Calculated properties

Q: What does optB88-vdW//rev-vdW-DF2 give for RuF₅* → RuF₄* + F* on Ru(0001) precovered with 11.8 Si/nm² (surface cell area 1.02 nm²) (remark: the same calculation in rev-vdW-DF2 missed its lab check on clean surfaces' barriers; the layer has a lower arrangement that the search missed; an earlier saddle may be higher; a reactant or product has no intact minimum; further bonds break past the saddle)?
A: The E_TS relative to the gas-phase reactant is -4.71 eV.